Computed values

trigonal Pt7Rh2 (P-31m) by HSE → calculated energy band gap 0.00 eV
monoclinic ordered Al0.625In0.125Ga0.25Te0.25Se0.75 (Pm) by rev-vdW-DF2 → average distance between In and its 4 nearest neighbours 2.762 Å, average distance between Al and its 4 nearest neighbours 2.533 Å
full-Heusler Co2MnGe by MACE-MPA-0 (machine-learned potential) → average volume per atom 11.8 Å³ per atom
cubic FeWV2(110) surface (Fm-3m), 6.2 Å film by r²SCAN (remark: doubtful) → electron work function 4.64 eV
orthorhombic ordered PbS0.8Te0.2 (Immm) by GGA-PBEsol (remark: doubtful: the gap is so narrow that the bands may be inverted) → hole eff. mass (directional harmonic avg.) 0.113 m_e
HfZr3Se4Te4 (Cm) by optB88-vdW → formation energy -1.22 eV atom⁻¹
triclinic MnAg3P2O8 (P-1), neutral O interstitial, 42-atom cell, from the pure elements by HSE → E_form 2.56 eV
hexagonal tricopper silicide (Cu3Si) (P6_3/mmc), (0001) surface, 8.1 Å film by PBEsol+D3(BJ)-ATM (remark: doubtful) → electron work function 4.88 eV
FeNi6Zn (P4/mmm), neutral H interstitial, 32-atom cell by GGA-PBEsol → electronic density of states near the Fermi level (within about 0.4 eV) 0.865 states/eV per atom, spin polarisation of the electronic states near the Fermi level -35.59 %, M_tot per cell 21.52 Bohr magnetons, largest on-site spin moment 2.756 Bohr magnetons
orthorhombic In2Au3Pd6Sb (Immm) by r²SCAN → formation energy -0.40 eV atom⁻¹
rhombohedral GaFe (R-3m) by PBEsol+DMFT → max. long-lived d moment (PM state) 1.640 Bohr magnetons, largest instantaneous d-shell moment m_inst 2.243 Bohr magnetons
trigonal CdAt2 (P-3m1) by HLE16 → hole eff. mass (directional harmonic avg.) 0.876 m_e